[r2SCAN] Ti2FeCu [Fm-3m]: interband ε2 (0.5 eV) = 33, interband ε2 (0.75 eV) = 30, interband ε2 (1 eV) = 33, interband ε2 (1.25 eV) = 23, interband ε2 (1.5 eV) = 17, interband ε2 (2 eV) = 14
[r2SCAN] IrCoV [#194]: sizes of spin moments (with spin-orbit coupling, V) = 0.63 μB, sizes of spin moments (with spin-orbit coupling, Co) = 1.28 μB